Computed values

formula, symmetry, system, method, remark, result, experimental value
ZnSb4O9, P2/c, -, r2SCAN, -, net magnetization 0.00 μ_B/atom, -
ZnCo2S4, "Fd-3m, #227", -, r2SCAN, -, "largest eigenvalue of κ_lat (r2SCAN, phonon BTE, T = 300 K) 27.50 W/(m·K)", -
ZnGaSnSb3, "Imm2, #44", -, r2SCAN+rVV10, -, net magnetization 0.00 μ_B/atom, -
X2-Sc2SiO5, -, -, r2SCANh, -, volume 11.7 Å³/atom, -
LiZr2Sb3, "P-4m2, #115", -, r2SCAN+rVV10, -, bulk elastic modulus 84 GPa, -
β-Si3N4, -, -, G0W0 with the Bethe-Salpeter equation (from r2SCAN), -, lowest direct exciton energy (G0W0+BSE) 6.52 eV; calculated excitonic binding energy entering the optical bandgap 0.46 eV, -
Hf3ZrO8, "P1, #1", -, "crystal optics for second-harmonic generation (r2SCAN's bands, shifted to HSE06's gap)", -, short-wavelength phase-matching limit of the SHG output 435 nm; double refraction for 1064 nm light 0.049; birefringent walk-off at the best phase-matching orientation for a 1064 nm pump 1.0 degrees, -
La3Ga5SnO14, P321, -, r2SCANh, without LO-TO splitting, highest-frequency Γ mode without LO–TO splitting 771 cm^-1, -
CaPd4Si3, P21/m, -, r2SCAN, -, shear modulus 40 GPa; Young's modulus E 108 GPa, -
InSbTe3, "R3m, #160", -, HSEsol, -, calculated band gap E_g 0.23 eV, -
Zr2Mo2C3, "R-3m, #166", spin-orbit: if heavy, r2SCAN, -, "electrical resistivity of a square nanowire 8 nm wide at 300 K (r2SCAN, with any SOC correction) 42.5 μΩ cm", -
CeTh3O8, "R-3m, #166", -, HSE06, -, calculated band gap E_g 3.58 eV, -
Zn2TeSe, "P-4m2, #115", -, HSEsol, -, calculated band gap E_g 1.88 eV, "ZnSe0.5Te0.5 (alloy, F-43m): band gap = 2.12 eV"
SrLa4Ni6In11, Cmmm, -, r2SCAN, -, density 7.72 g/cm^3; E_compound − E_competing phases 10 meV atom⁻¹; cohesive energy of the solid 3.76 eV atom⁻¹; N(E_F) 0.35 per eV per atom, -
Rb2PdF5, "P4/mmm, #123", -, r2SCAN, -, E_form -2.35 eV atom⁻¹, -
ScRuB2, "Pnma, #62", -, r2SCAN, -, relative width of the superconducting gap distribution on the Fermi surface (r2SCAN functional) 28 %; ξ_clean 12.8 nm; r2SCAN London penetration depth λ_L in the clean limit 135 nm; r2SCAN product λ⟨ω²⟩ of EPC constant and mean square phonon frequency 1327 meV²; α²F-weighted log-average phonon energy from r2SCAN 30.3 meV, -
LiLa4CuO8, "Cmmm, #65", (110) surface plane, r2SCAN, -, surface energy 0.98 J/m^2, -
Fe7GaAl4, Cm, -, r2SCAN, -, density 6.21 g/cm^3; E_compound − E_competing phases 61 meV atom⁻¹; cohesive energy of the solid 4.31 eV atom⁻¹; N(E_F) 0.49 per eV per atom, -
TiZn4, "Imma, #74", -, r2SCAN, -, calculated band gap E_g 0.00 eV, -
Sn3Se4, "R-3m, #166", -, optB86b-vdW, -, net magnetization 0.00 μ_B/atom, -
orthorhombic perovskite LaCrO3, -, -, r2SCAN, -, calculated band gap E_g 2.46 eV, "optical gap = 3.4 eV (orthorhombic, optical measurement)"
Sc2In4O9, "P-3c1, #165", -, "the Bethe-Salpeter equation (on r2SCAN's bands, from G0W0's gap)", -, calculated first bright exciton energy (based on the G0W0 gap) 4.43 eV, -
olivine-type Mg2SiS4, -, "temperature: 300, mass of: Si, mass: 72.6", "Boltzmann equation in r2SCAN+rVV10, with Si's mass set to 72.6", -, "κ_l,avg (300 K, BTE, r2SCAN, mass of one element modified) 4.98 W/(m·K); r2SCAN Boltzmann-transport lattice thermal conductivity κ_l along the best-conducting direction at 300 K after mass substitution on one element 6.62 W/(m·K); smallest principal component of the lattice thermal conductivity tensor at 300 K from the Boltzmann transport equation with r²SCAN and a modified mass for one element 3.50 W/(m·K); lattice thermal conductivity anisotropy κ_max/κ_min at 300 K with one element's mass changed (BTE, r2SCAN) 1.89; direction-averaged κ_L at 300 K without isotope scattering (r2SCAN phonon BTE, modified atomic mass for one element) 5.04 W/(m·K); mean phonon Γ/ω at 300 K (r2SCAN BTE, atomic mass of one species altered) 1.59 %", -
Cu2Ga2TeSe3, "C2, #5", -, "AMSET without the carriers' screening of phonons (r2SCAN's bands fitted to HSE06's, with spin-orbit coupling)", -, "n-type carrier mobility at 600 K computed with AMSET 489 cm2/V·s; n-type Seebeck coefficient S (10¹⁹ cm⁻³, 600 K, AMSET) -142 uV/K; electron mobility μ_e at 600 K along the second-highest-mobility axis (AMSET) 500 cm2/V·s; Fröhlich scattering rate for electrons in the pristine material at 600 K 24.4 per ps; relative contribution of polar optical phonons to electron scattering in the pure crystal at 600 K 93 %; electrical conductivity at an electron concentration of 10¹⁹ cm⁻³ and 600 K (AMSET) 439 S/cm", -
CuMgV2O7, Cc, temperature: 300, HSE06, without scattering by spins, "lattice contribution to the thermal conductivity at 300 K, maximum over all directions (Boltzmann transport, HSE06) 2.64 W/(m·K); HSE06-BTE average κ_lat at 300 K with no isotope scattering 2.12 W/(m·K); aa component of the lattice thermal conductivity tensor at 300 K (phonon Boltzmann equation, DFT-HSE06) 1.83 W/(m·K); lattice thermal conductivity κ_b at 300 K from HSE06 BTE calculations 2.08 W/(m·K); phonon thermal conductivity along c at 300 K from Boltzmann transport calculations with the HSE06 hybrid functional 2.63 W/(m·K)", -
Sr2Ag2ZrS5, "C2/m, #12", -, r2SCAN, -, net magnetization 0.00 μ_B/atom, -
MgSb2O6, P42/mnm, -, r2SCAN, -, "largest eigenvalue of κ_lat (r2SCAN, phonon BTE, T = 300 K) 32.93 W/(m·K)", -
Hf4CN, "Imma, #74", -, "Meep, on r2SCAN", -, 365 nm extinction ratio as a wire-grid polarizer 18.6 dB; WGP transmittance at 365 nm 64 %, -
Ta2GaSb3, "P-4m2, #115", -, G0W0 from r2SCAN, -, G0W0 quasiparticle lifetime of electrons 2 eV above the Fermi level 10.0 fs; single-shot GW inelastic MFP of excited electrons at 2 eV 3.04 nm; single-shot GW inelastic MFP of excited electrons at 5 eV 0.9 nm; quasihole lifetime at 2 eV from one-shot GW 10.7 fs; inelastic scattering length of holes at 2 eV in the G0W0 approximation 4.0 nm, -
Ag2GeS3, Cc, (010) surface, r2SCAN, -, surface energy 0.44 J/m^2, -
La4In2O, I4/mmm, "wavelength: 633, thickness: 10", "PBEsol, from the optical spectrum", -, plasma frequency ω_p of the free electrons 2.54 eV, -
Ti3Sn7O20, "Cmmm, #65", (010) surface plane, r2SCAN+rVV10, -, surface energy 1.26 J/m^2, -